Task: estimate the rev-vdW-DF2 result for O(ads) on H-precovered Co(0001) (fcc-site H, θ_H = 1 ML) (coverage of 1.19 nm⁻²) (remark: at best metastable, as a reacted form is lower in r2SCAN+rVV10; a bond of the surface opens).
Answer: shortest bond from adsorbate O to surface Co 1.82 Å